Computed values

Rb2ThAu2Te4 [C2/m] by r²SCAN (remark: without LO-TO splitting) → highest optical phonon frequency at Γ 150 cm⁻¹
SbScO3 [R3m] by HISS → theoretical VBM–CBM gap 5.30 eV
Sb2SiO5 [Cmc21] by GGA-PBEsol → G_VRH 40.75 GPa, polycrystalline Young's modulus (Hill) 104.1 GPa, highest zone-center phonon frequency of the computed cell 1037 cm⁻¹, Poisson's ratio from the Hill-averaged bulk and shear moduli 0.277, longitudinal sound velocity vl (polycrystalline) 4.931 km/s, shear sound speed (polycrystalline) 2.736 km/s
LiTiRhPb [F-43m] by r²SCAN (remark: without LO-TO splitting) → highest optical phonon frequency at Γ 380 cm⁻¹
RhAg4 [I4/m], under uniaxial strain of -1.2% in the [001] direction by GGA-PBEsol → density of electronic states g(E) within roughly 0.2 eV on either side of the Fermi level 0.480 states/eV per atom, strain energy 0.531 meV per atom, uniaxial tensile stress (negative in compression) -0.853 GPa
ScCu2 [P6/mmm], in the ScZn2 lattice by r2SCAN-L → density of electronic states g(E) within roughly 0.2 eV on either side of the Fermi level 0.750 states/eV per atom, ⟨vF⟩ 4.413 10⁵ m/s
InBiS2 [C2/m], 4 GPa by GGA-PBEsol → volume per atom 23.6 Å³/atom
TaPd2 [Immm], (001)-plane biaxial strain: +3.6% by LDA → lowest ω_opt(Γ) (< 0 if imaginary) 104.2 cm⁻¹